{"compound": "Be2SeS", "space_group": "I-42d", "system": "holes", "method": "r2SCAN+SOC", "Seebeck coefficient α for a doping density of 1e+18/cm³ at 900 K [uV/K]": 705, "Seebeck coefficient α for a doping density of 1e+19/cm³ at 900 K [uV/K]": 508, "Seebeck coefficient α for a doping density of 1e+20/cm³ at 900 K [uV/K]": 314, "Seebeck coefficient α for a doping density of 1e+21/cm³ at 900 K [uV/K]": 149}
{"compound": "zircon-type VNdO4", "system": "CB electrons", "method": "HSE", "Seebeck coefficient α for a doping density of 1e+18/cm³ at 900 K [uV/K]": -644, "Seebeck coefficient α for a doping density of 1e+19/cm³ at 900 K [uV/K]": -446, "Seebeck coefficient α for a doping density of 1e+20/cm³ at 900 K [uV/K]": -253, "Seebeck coefficient α for a doping density of 1e+21/cm³ at 900 K [uV/K]": -92}
{"compound": "NbScSr2O6", "space_group": "C2/m, no. 12", "system": "CB electrons", "method": "HSE06+SOC", "Seebeck coefficient α for a doping density of 1e+18/cm³ at 900 K [uV/K]": -754, "Seebeck coefficient α for a doping density of 1e+19/cm³ at 900 K [uV/K]": -556, "Seebeck coefficient α for a doping density of 1e+20/cm³ at 900 K [uV/K]": -361, "Seebeck coefficient α for a doping density of 1e+21/cm³ at 900 K [uV/K]": -179}
{"compound": "Pb5I2F8", "space_group": "R3m, no. 160", "system": "CB electrons", "method": "r2SCAN+SOC", "Seebeck coefficient α for a doping density of 1e+18/cm³ at 900 K [uV/K]": -707, "Seebeck coefficient α for a doping density of 1e+19/cm³ at 900 K [uV/K]": -509, "Seebeck coefficient α for a doping density of 1e+20/cm³ at 900 K [uV/K]": -310, "Seebeck coefficient α for a doping density of 1e+21/cm³ at 900 K [uV/K]": -111}